Computed values

| Crystal | Space group | Theory | Result |
|---|---|---|---|
| LiPb2BrCl4 | C2/m | r2SCAN+rVV10 | computed direct gap Eg,dir with spin-orbit coupling included 2.91 eV |
| NiFe2(PO4)2 | P21/c | r2SCAN+U shifted to the HSE06 gap | refractive index n (λ → ∞) 1.75; high-frequency relative permittivity 3.05; n(589 nm) 1.77; Δn (long-wavelength limit) 0.056; optical anisotropy Δn (589 nm) 0.060; νd 45 |
| cobalt(II) hexafluoroantimonate | P-1 | r2SCAN+U+rVV10 | hole effective density of states (Nv) at room temperature 2.8e+21 cm⁻³; ΔE to next VB (same spin) 0.01 eV |
| Pa2RhC2 | I4/mmm | r²SCAN | volume 15.8 A^3/atom |
| TaCoIr | P63/mmc | r²SCAN | CIELAB lightness L* 78; a* coordinate in CIELAB color space 2; b* value 1; C*ab 3 |
| TaNb2C2 | R-3m | r²SCAN | formation energy -0.65 eV/atom |
| La5Ni2Ge5 | C2/m | r²SCAN | volume 24.1 A^3/atom |
| C12H8CuN10 | P21/c | r2SCAN+rVV10 | occupation n_3d per Cu atom 9.2; band center ε_3d − E_VBM of occupied Cu states -2.12 eV; occupation n_2p per C atom 2.4; band center ε_2p − E_VBM of occupied C states -5.33 eV; occupation n_2p per N atom 3.7; band center ε_2p − E_VBM of occupied N states -3.94 eV |
| Fe3TiSb2(PO4)6 | P1 | r2SCAN+U | average volume of iron atoms by Bader partitioning 8.5 Å^3; average volume of titanium atoms by Bader partitioning 6.7 Å^3; average volume of antimony atoms by Bader partitioning 20.0 Å^3; average volume of phosphorus atoms by Bader partitioning 2.9 Å^3; average volume of oxygen atoms by Bader partitioning 15.8 Å^3 |
| Ba2Pt4CuAs3 | P-4m2 | r²SCAN | imaginary dielectric function ε2 (interband only) at 0.5 eV 34; imaginary dielectric function ε2 (interband only) at 0.75 eV 20; imaginary dielectric function ε2 (interband only) at 1 eV 16; imaginary dielectric function ε2 (interband only) at 1.25 eV 13; imaginary dielectric function ε2 (interband only) at 1.5 eV 14; imaginary dielectric function ε2 (interband only) at 2 eV 13 |
| Sr3Au2Al7 | R-3m | r²SCAN | nearest-neighbour bond length d(Au–Al) 2.65 angstrom; dNN(Al–Al) 2.83 angstrom; nearest-neighbour bond length d(Sr–Au) 3.34 angstrom; nearest-neighbour bond length d(Sr–Al) 3.39 angstrom |
| CaY2Mg3 | P4/mmm | r²SCAN | ρλ along the worst axis 20.0 ×10⁻¹⁶ Ω m² |
| YCuAs2 | I4/mmm | r²SCAN | unscreened Drude plasma energy 5.26 eV; minimum Drude plasma frequency over polarization directions 1.25 eV; energy of the lowest plasmon mode 16.67 eV; solar-weighted absorptance of an optically thick sample 47 %; daylight transmission at 10 nm thickness 34 %; bandwidth of hyperbolic dispersion 0.93 eV |
| NiPdAs | P4/nmm | r²SCAN | ωp 4.67 eV; Fermi-surface rms average of vF 4.00 ×10⁵ m/s; product of electrical resistivity ρ and carrier mean free path λ 9.87 ×10⁻¹⁶ Ω m²; minimum plasma frequency 4.45 eV; highest plasma frequency ωp in any direction 4.78 eV; ρλ product along the best axis 9.48 ×10⁻¹⁶ Ω m² |
| Ti4PdIn5 | P4/mmm | r²SCAN | formation energy -0.32 eV/atom |
| CsYP2Se4S3 | C2 | r2SCAN+rVV10 | m*_DOS (electrons) 1.2 m0; effective density of states for electrons at room temperature 3.3e+19 cm⁻³; CB1–CB2 separation 0.63 eV; hole effective mass mh* 1.9 m0; DOS effective mass m*_DOS (holes) 3.0 m0; hole effective density of states (Nv) at room temperature 1.3e+20 cm⁻³ |
| Ba2CaSe3 | Fddd | r2SCAN+rVV10 | occupation n_5p per Ba atom 6.0; band center ε_5p − E_VBM of occupied Ba states -11.97 eV; occupation n_4p per Se atom 5.4; band center ε_4p − E_VBM of occupied Se states -1.05 eV |
| MgAlB4 | Pbam | r²SCAN | mean atoms-in-molecules (AIM) charge on Mg 1.71 e; mean atoms-in-molecules (AIM) charge on Al 2.32 e; mean atoms-in-molecules (AIM) charge on B -1.01 e |
| Ti5Mo | P-1 | r²SCAN | G-modulus 52.8 GPa; Young's modulus of elasticity 139 GPa; Poisson's ratio σ 0.32; theoretical density 5.52 g/cc; bulk modulus B 127 GPa; universal anisotropy 0.27 |
| Sr2AuP | P21/m | r2SCAN+rVV10 | occupation n_5d per Au atom 9.8; band center ε_5d − E_VBM of occupied Au states -3.88 eV; occupation n_3p per P atom 4.8; band center ε_3p − E_VBM of occupied P states -1.21 eV |
| CaAu2Ga2 | I4/mmm | r²SCAN | N(EF) 0.44 per eV per atom |
| Y2Ir5B2 | R-3m | r²SCAN | Fermi-level density of states g(EF) in the presence of SOC 0.33 per eV per atom; atomisation energy per atom including spin-orbit effects 6.64 eV/atom |
| PbPtF6 | R-3m | r²SCAN | ∂Eg/∂p -11.5 meV/GPa; computed volume deformation potential of the band gap aV 0.77 eV; computed derivative of the smallest direct gap with respect to ln V -1.18 eV; bulk modulus B 66.9 GPa |
| PrAlSi2 | P-3m1 | r²SCAN | mean atoms-in-molecules (AIM) charge on Pr 1.43 e; mean atoms-in-molecules (AIM) charge on Al 1.84 e; mean atoms-in-molecules (AIM) charge on Si -1.64 e |